Computed values

Calculations on Sn2SeTe(100) in C2/m (slab thickness = 7.1 Å) with DFT (LDA) yield a γ_surf of 0.49 J m-2. With DFT (PBE), we obtain for VNbO5 (vanadium niobium oxide) in P2/m a mean atomic volume of 16.1 A^3/atom. Calculations on Ru substituting for Co (site 1 of 5) in TiTa2Co9 in P3m1 (11.1% Ru) with DFT (PBEsol) yield a lattice constant a of 4.649 Å, a unit cell dimension c of 7.663 Å, a mean distance between the dopant and its 6 nearest neighbours of 2.383 Å and an atomic volume change ΔΩ/Ω_0 of 2.264 %. With hybrid DFT (HSE06), we obtain for the Se_Hf⁰ defect in a sheet of HfZrTiSe6 (hafnium zirconium titanium selenide) (periodic cell with 36 atoms) a theoretical largest spacing between adjacent energy levels near the Fermi level of 1.077 eV and a theoretical E_LUMO − E_HOMO of 1.077 eV. With DFT (PBEsol), we obtain for WC-type niobium mononitride(11-20) in P-6m2 (slab thickness = 5.9 Å) an average DOS within approximately ±0.2 eV of the Fermi level of 0.606 states/eV per atom. With DFT (PBE), we obtain for the Se_Sn⁰ defect in stannite Cu2HgSnSe4 in I-42m (relative to the pure elements, supercell of 32 atoms) a ΔE_f of 1.96 eV. Calculations on a sheet of BiSbTe3 in P21/m (2 layers) with HSE06@PBE yield a theoretical band gap of 0.87 eV. Calculations on Al3InBP5 in Cm with DFT (r2SCAN) yield a mean atomic volume of 19.4 A^3/atom.